Calculations on an In-for-Ga substitution (In(Ga)) (9-fold site) in MnGa5 intermetallic (I4/mcm) (1 in 20) with r²SCAN+rVV10 yield a near-Fermi-level density of states (DOS, window half-width ≈ 0.4 eV) of 0.438 states/eV per atom, a spin polarization ratio near the Fermi energy of -45.71 %, a net spin magnetisation per cell of 10.79 μB and a largest single-site spin moment (m_max) of 2.914 μB.
Calculations on the (001) surface of barium titanium sulfide BaTiS4 (C2/c) (13.9 Å film) with r²SCAN+D3(BJ) yield a surface energy per unit area of 0.4 J/m².
Calculations on the (11-20) surface of Cd2Zn3S2Te3 (R3m) (6.3 Å film) with HSE06 hybrid DFT yield a mean distance to the closest neighbouring atom of 2.497 Å, a slab thickness between the outermost nuclei of 5.074 Å and a minimum atomic pair distance r_min of 2.269 Å.
With DFT (PBEsol), we obtain for Zn4Al3 intermetallic (P6_3/m) a ΔHf of 0.1 eV atom⁻¹.
With MACE-MPA-0 (machine-learned potential), we obtain for a neutral Sb vacancy (next to 4 Ga) in Ga2Al3Sb5 (I-4m2) (30-atom cell, from the pure elements) a defect formation enthalpy ΔHf of 2.4 eV.
With HSE06 hybrid DFT, we obtain for a neutral N vacancy defect (Vac(N)) (next to 2 Ge, 1 Hf and 1 Si) in HfGe3Si2N8 (R3m) (28-atom cell, from the pure elements) (remark: doubtful: it includes the strain energy of another functional's geometry) a defect formation enthalpy ΔHf of 3.1 eV.
With SOGGA, we obtain for a neutral Al-on-Rh antisite defect (Al(Rh)) (14-fold site) in YRh4Ga2Al intermetallic (R-3m) (32-atom cell, from the pure elements) (remark: doubtful: it includes the strain energy of another functional's geometry) a defect formation enthalpy ΔHf of 1.3 eV.
Calculations on the (11-20) surface of RuPt intermetallic (P-6m2) (5.5 Å film) with r2SCAN meta-GGA yield a theoretical Eg of 0.0 eV.
Calculations on Nb2CrRu (P4/mmm) with WC (remark: doubtful: it includes the strain energy of another functional's geometry) yield a ΔHf of -0.2 eV atom⁻¹.
With r²SCAN+SOC, we obtain for a Nb-for-W substitution (Nb(W)) (site 1 of 5) in ordered WGe0.2Si1.8 (I4mm) (20% Nb) a near-Fermi-level density of states (DOS, window half-width ≈ 0.4 eV) of 0.176 states/eV per atom.
Calculations on a neutral Pt-on-Mg antisite defect (Pt(Mg)) in Mg3Y3IrPt2 intermetallic (P31m) (27-atom cell) with v2-sregTM yield a near-Fermi-level density of states (DOS, window half-width ≈ 0.4 eV) of 0.620 states/eV per atom.
Calculations on the scandium titanium nitride Sc3TiN4 (Pm-3m) with DFT (PBEsol) yield a bulk modulus of 234 GPa.